Crystal	Space group	System	Theory	Remark	Energy of substitution [eV]
SnSi7C2Ge6	Cm	B substituting for C (4-fold site), 1 in 6	DFT (LDA)	doubtful: it includes the strain energy of another functional's geometry	-0.9
Mg$_4$CuGa	I422, #97	Cd$_{Mg}$ defect, 1 in 16	r²SCAN+SOC	-	0.1
RbZn$_2$BO$_3$Br$_2$	R32, #155	Se$_{Br}$ defect, 1 in 8	DFT-PBEsol	-	2.8
CaV$_3$Sb$_4$	Fmmm, #69	Sn$_{Sb}$ defect (6-fold site), 1 in 16	MACE-MPA-0 (machine-learned potential)	-	0.2